Simulation summary

the reaction Al(CH3)3Cl* → Al(CH3)2Cl* + CH3* on Rh(111) | r²SCAN+rVV10//rev-vdW-DF2 (remark: the same calculation in rev-vdW-DF2 missed its lab check; a pose with a barely broken bond is lower; an earlier saddle may be higher; the slab's lower magnetic state isn't used) | activation barrier from the adsorbed reactant 0.12 eV
zinc-blende ZnTe, oxygen-for-tellurium substitution (O$_{Te}$) | r²SCAN+rVV10 with HSE06 band edges (remark: spin-orbit coupling matters here, and is left out; a charge may not be stable) | transition level above valence band (0/-1) 1.73 eV | transition level below conduction band (0/-1) 0.59 eV | transition level above valence band (-1/-2) 1.81 eV | transition level below conduction band (-1/-2) 0.52 eV